We ran LAK on r²SCAN geometries on an O atom (neighbours Ga at 1.81 Å (which has 3 O), Zn at 1.97 Å (4 O), Zn at 1.99 Å (4 O); 2.62 Å from the defect) at an O vacancy (charge +1; the missing O was bonded to 2 Ga and 1 Zn; nearest metals Ga at 1.8 Å, Ga at 1.8 Å, Zn at 2.2 Å, Ga at 3.2 Å and In at 3.4 Å) in low-density non-crystalline InGaZnO$_{4}$ (mass density 5.24 g/cm³) (remark: not checked against measurements; a learned potential made the glass; this form is never the stable one in HSE06) and found that its A$_{iso}$(¹⁷O) is -60.6 MHz, its smallest-magnitude principal value of the ¹⁷O hyperfine tensor is -47.7 MHz, its principal value of A(¹⁷O) with the second-largest magnitude is -48.0 MHz and its largest-magnitude principal value of the ¹⁷O hyperfine tensor is -86.2 MHz.